{"compound": "amorphous SiBCN with 8% H (modelled as Si28B24N54C8H10)", "system": "one Kr atom, at one cell's lowest site, centred 3.1 Å from the nearest atom of the undisturbed glass, closest contact Kr to H 3.17 Å", "method": "rev-vdW-DF2 on r2SCAN+rVV10 geometries", "remark": "not checked against measurements; the glass is a bond-switching model; bonds of the glass change; counted from a lower form of the glass", "gas insertion energy E_ins (w.r.t. the free gas, negative for binding) [eV]": -0.26}
{"compound": "sublimation Zn2(C7H16NO)2(Et)2(s) → Zn2(C7H16NO)2(Et)2(g) (C7H16NO has SMILES CN(C)CCC(C)(C)[O-])", "system": "molecular crystal in the P21/c structure, primitive cell of 2 formula units", "method": "rev-vdW-DF2", "remark": "this method missed its lab check on differences between like compounds; this functional's sublimation energies depend on the pseudopotentials", "vibrationless sublimation energy Δ_subE at 0 K [kJ mol⁻¹]": 129.7, "enthalpy of sublimation at 298 K [kJ mol⁻¹]": 126.1, "cohesive energy of the crystal relative to unrelaxed molecules [kJ mol⁻¹]": 132.7, "negative of the monomer deformation energy in the crystal (−E_def) [kJ mol⁻¹]": -3.0}
{"compound": "intermediate IM1 of aqueous-phase Si–N cleavage by HF in the Si3N4 model cluster Si(NHSiH₃)(OH)₂-NHSiH₃", "system": "3 further explicit waters, etchant at 1 mol/L, associative path; at this point: adduct", "method": "ωB97M-V/SMD//B3LYP-D4", "Wiberg bond index of the Si–N bond to the leaving group": 0.77, "net atomic charge of the silicon centre from intrinsic atomic orbitals [e]": 1.85, "intrinsic atomic orbital (IAO) charge of the departing nitrogen [e]": -1.19, "new-bond Si–F Wiberg index": 0.49}
{"compound": "ruthenium aluminide", "space_group": "Pm3̄m, no. 221", "system": "free-standing 0.63 nm thick (110) film, 3-atomic-layer slab, ordered H adsorption on the top side at a coverage of 7.9 × 10¹⁴ atoms/cm², conduction along [11̄0] at 300 K", "method": "PBEsol on rescaled r2SCAN geometries", "remark": "not checked against measurements; functionals differ widely on its moments", "ballistic-limit G/W (chemical potential shift Δμ = -0.2 eV) [G₀/nm]": 6.72, "ballistic-limit G/W (chemical potential shift Δμ = -0.1 eV) [G₀/nm]": 6.08, "ballistic-limit G/W (chemical potential shift Δμ = +0.1 eV) [G₀/nm]": 6.15, "ballistic-limit G/W (chemical potential shift Δμ = +0.2 eV) [G₀/nm]": 5.98}